Within r²SCAN+rVV10, AgAuGa2Te4 (I-4, no. 82) is found to have an Au-site Vzz of 4.16 ×10²¹ V/m², an Au-site field-gradient asymmetry parameter of 0.00, a magnitude of CQ(Au) of 55.0 MHz and a highest Au NQR frequency of 27.5 MHz.